Computed values

Fr2AgAsCl6 (space group #225) by PBEsol+SOC -> volume 27.6 Å3/atom
Nb5Ag (space group #65) by DFT (LDA) -> calculated E_g 0.00 eV
K2PdS3 (space group C2/m) by r2SCAN+rVV10 (remark: doubtful) -> orientationally averaged effective hole mass (harmonic average) 1.344 m₀
Mg2Zn3S5 (space group #44) by DFT-r2SCAN -> volume 20.8 Å3/atom
Zr3S4Te2 (space group #156), (0001) biaxial strain, ε = -1% by r2SCAN+D3(BJ) -> relative change in the (0001) interplanar spacing 0.456 %
Mg3Au2Ag (space group #123), in the unit cell of Mg3Ir2Ag by DFT-HSE06 -> calculated E_g 0.00 eV
In2B3P4As (space group #160) by PET-MAD-S 1.6 (machine-learned potential) -> volume 17.0 Å3/atom
CaPd2PAs (space group #107) by DFT-PBEsol (remark: without LO-TO splitting) -> highest-frequency Γ mode without LO–TO splitting 349 1/cm
Be2CuGaS4 (space group #121) by GW (G0W0 from PBEsol) -> calculated E_g 3.23 eV
Nb3Ru (space group #223) by DFT-r2SCAN -> calculated E_g 0.00 eV
SrPtGa (space group #187) by DFT-PBEsol -> mean ρ_0 × λ over crystal directions 12.52 10⁻¹⁶ Ω m², basal-plane ρλ 10.98 10⁻¹⁶ Ω m², ρλ figure of merit for c-axis transport 17.40 10⁻¹⁶ Ω m², Voigt-Reuss-Hill Poisson ratio ν_VRH 0.376, polycrystalline longitudinal sound velocity 3.296 km s⁻¹, shear sound speed (polycrystalline) 1.468 km s⁻¹
ScZr2Al (space group P4/mmm) by DFT (LDA) -> elastic constant C13 76.42 GPa, elastic constant C33 128.5 GPa, elastic constant C44 64.08 GPa, Voigt-Reuss-Hill Poisson ratio ν_VRH 0.305, polycrystalline longitudinal sound velocity 5.336 km s⁻¹, shear sound speed (polycrystalline) 2.827 km s⁻¹
Cd3HgS3Se (space group #160) by DD-RSH-CAM -> calculated minimum vertical band gap 1.804 eV
CaNi2GaSi (space group I4mm) by DFT-HSE06 -> formation energy per atom -0.52 eV/atom
TiCoAl5 (space group P4/mmm) by DFT (LDA) -> formation energy per atom -0.47 eV/atom
Sr2ZrTiN4 (space group #99) by DFT-PBEsol -> volume 15.4 Å3/atom